Simulation summary

We ran DFT-HSE06 on an unsaturated bond on a Ge atom bonded to three other Ge atoms, close to the interface of GeO2 on Ge(001) (0.9 Å into the Ge from interface 1, total charge 0, reaction: Ge-F + H2O → Ge-OH + HF) (remark: one path at one site in one model; an end point may not be fully relaxed; HSE06 and r2SCAN have different tops; not checked against measurements) and found that its saddle-point energy measured from the neutral passivated site and a gas-phase H2O molecule at infinite separation is 0.69 eV.